DFT results

According to GGA-PBEsol, KN3 (R-3m) has a bulk modulus of 19 GPa. As measured, KN3 (I4/mcm) has a bulk modulus of 18.6 GPa.

According to PET-OMat-S (machine-learned potential), In2Al4N5P (P3m1, #156) has a bulk modulus of 134 GPa.